Calculated properties

α-magnesium antimonide, (11-20) biaxial strain, ε = -0.5% / DFT (r2SCAN) / calculated minimum direct energy gap 1.713 eV
trigonal BSc2N3 (P3m1) / DFT-PBEsol / calculated minimum direct energy gap 2.246 eV